Calculated properties

substitutional silicon defect (Si_C) near the SiO2-on-SiC interface (4H polytype, (11-20) plane), 3.7 Å into the 4H-SiC from interface 2, at a site bonded to 4 Si
functional: hybrid DFT (HSE06)
remark: one site in one model; this method missed its lab check
a_iso (29Si, atom with the most spin, q = +1): -271.7 MHz

amorphous indium gallium oxide with an atomic In:Ga ratio of 1:1, Ga atom (bonded to 4 O; to 5 O without the defect; 2.34 Å from the defect) at an O vacancy holding two H (charge +2; as one H on metal and a hydroxyl; the missing O was bonded to 1 In and 2 Ga; nearest metals Ga at 1.6 Å, In at 2.1 Å, Ga at 2.7 Å, Ga at 3.0 Å and In at 3.2 Å)
functional: LAK on r2SCAN geometries
remark: such values missed their lab check; a learned potential made the glass
⁷¹Ga quadrupole coupling C_Q (eQV_zz/h): 21.1 MHz

BH3 adsorbate on a clean NiSi(010) substrate, space group Pnma (No. 62, standard setting), b shortest, coverage 0.89 per nm², intact
functional: vdW-DF2
remark: not checked against measurements; the thin slab distorts; counts from the monomer, though the vapour can be largely dimers; the surface is metastable, as it has a lower form
adsorption energy, negative when adsorption is favourable: -0.80 eV

bare, unpassivated (-111) surface of the monoclinic polymorph of HfO2, Hf atom (bonded to 4 Cl, and to 2 O of the surface) of intact adsorbed HfCl4, coverage 0.76 per nm²
functional: r2SCAN+rVV10
remark: partly dissociated, with a bond stretched by over 18%
length of the shortest hafnium–chlorine bond: 2.33 angstrom
longest Hf–Cl bond: 2.75 angstrom
minimum Hf–O bond distance to the substrate: 1.99 angstrom
d_max(Hf–O) to the surface: 2.10 angstrom
height h above the top non-H atom of the adsorbate-free slab: 1.3 angstrom